{"compound": "NbFe2Pt9 intermetallic", "space_group": "P4/mmm", "method": "r²SCAN", "ηQ(Nb)": 0.73, "ηQ(Fe)": 0.07}
{"compound": "IrO2F", "space_group": "Cc", "method": "r²SCAN", "rms atomic displacement of iridium per Cartesian direction at 298 K [Å]": 0.053, "rms atomic displacement of oxygen per Cartesian direction at 298 K [Å]": 0.080, "rms atomic displacement of fluorine per Cartesian direction at 298 K [Å]": 0.083}
{"compound": "Tm4O4(BO3)Cl", "space_group": "P21/c", "system": "N incorporated on the O sublattice, 4e position (0.27, 0.11, 0.96), grown under conditions most conducive to this defect", "method": "r²SCAN with HSE06 band edges", "charge-state +2 formation energy (EF at the VB maximum) [eV]": 0.09}
{"compound": "polar orthorhombic HfO2", "space_group": "Pca21", "system": "Li incorporated on the Hf sublattice, in the growth regime where the defect forms most readily", "method": "r²SCAN with HSE06 band edges", "charge-state +2 formation energy (EF at the VB maximum) [eV]": 4.03, "charge-state +1 formation energy (EF at the VB maximum) [eV]": 3.88, "charge-state -1 formation energy (EF at the VB maximum) [eV]": 5.79, "charge-state -2 formation energy (EF at the VB maximum) [eV]": 7.61, "charge-state -3 formation energy (EF at the VB maximum) [eV]": 8.99}